First-principles data

At the r²SCAN on r²SCAN+rVV10 geometries level, intact adsorbed SiMe2(NMe2)2 on Ru(0001), with a quarter layer of O in hcp hollows (2×2) (coverage 0.99 per nm²) shows a Φ (with adsorbate) of 3.87 eV.
At the r²SCAN on r²SCAN+rVV10 geometries level, intact adsorbed Mo(CO)6 on pristine TiN (100) facet (coverage 0.86 × 10¹⁴ cm⁻²) shows a Φ (with adsorbate) of 3.83 eV.
According to r²SCAN on r²SCAN+rVV10 geometries, reacted Br2 (split into 2 × Br (on Mo)) on clean Mo(110) (coverage 0.89 × 10¹⁴ cm⁻²) (remark: other products may be lower) has a Φ (with adsorbate) of 4.45 eV.
At the r²SCAN on r²SCAN+rVV10 geometries level, reacted SiCl4 (split into Cl3Si (on Cu) and Cl (on Cu)) on clean Cu(111) (coverage 1.14 × 10¹⁴ cm⁻²) (remark: other products may be lower) shows a Φ (with adsorbate) of 5.26 eV.
At the r²SCAN on r²SCAN+rVV10 geometries level, reacted B2H6 (split into B2H5 (on Ni and Si) and H (on Si)) on bare (010) surface of NiSi (space group Pnma, b < a and b < c) (coverage 0.89 × 10¹⁴ cm⁻²) (remark: the thin slab distorts; the surface is metastable, as it has a lower form; other products may be lower) shows a Φ (with adsorbate) of 4.67 eV.
At the r²SCAN on r²SCAN+rVV10 geometries level, intact adsorbed ClF3 on Ir(111) with a quarter monolayer of O adsorbed at fcc hollows in a (2×2) pattern (coverage 0.98 × 10¹⁴ cm⁻²) (remark: partly dissociated, with a bond stretched by over 18%; at best metastable, as a reacted form is lower) shows a Φ (with adsorbate) of 5.99 eV.
At the r²SCAN on r²SCAN+rVV10 geometries level, reacted tricarbonyl(1,3-cyclohexadiene)ruthenium (split into C8H8O2Ru (on W) and CO (on W)) on clean W(110) (coverage 0.88 × 10¹⁴ cm⁻²) (remark: other products may be lower) shows a Φ (with adsorbate) of 4.36 eV.
At the r²SCAN on r²SCAN+rVV10 geometries level, intact adsorbed MoCl5 on pristine NiAl (110) facet (coverage 1.08 × 10¹⁴ cm⁻²) (remark: may be in another magnetic state) shows a Φ (with adsorbate) of 5.89 eV.
According to r²SCAN on r²SCAN+rVV10 geometries, intact adsorbed Co(CO)3(NO) on pristine RuAl (110) facet (coverage 1.00 × 10¹⁴ cm⁻²) (remark: at best metastable, as a reacted form is lower) has a Φ (with adsorbate) of 5.52 eV.
According to r²SCAN on r²SCAN+rVV10 geometries, reacted EtSH (split into C2H5S (on Rh) and H (on Rh)) on clean Rh(111) (coverage 1.01 × 10¹⁴ cm⁻²) (remark: other products may be lower) has a Φ (with adsorbate) of 4.19 eV.
According to r²SCAN on r²SCAN+rVV10 geometries, reacted H2O (split into OH (on Ta) and H (on Ta)) on clean Ta(110) (coverage 0.81 × 10¹⁴ cm⁻²) (remark: other products may be lower) has a Φ (with adsorbate) of 4.47 eV.
At the r²SCAN on r²SCAN+rVV10 geometries level, intact adsorbed aniline on bare CoSi2(111), ending in a Si-Co-Si trilayer (coverage 0.91 per nm²) shows a Φ (with adsorbate) of 4.09 eV.